| Formula | System | Method | Remark | Average ICOHP of the Cl-Ga bonds for added Cl coordinated to 2 Ga [eV] | Mean chlorine–gallium bond order (ICOBI) for added chlorine bound to 2 Ga |
|---|---|---|---|---|---|
| rearranged, otherwise clean β-Ga2O3(010) slab with HCl adsorbed at an areal density of 0.7 nm⁻² | surface unit cell of 1.37 nm² | r2SCAN+rVV10 | a rebuilt layer, which a real surface needn't reach; from a provisional projection | -4.20 | 0.50 |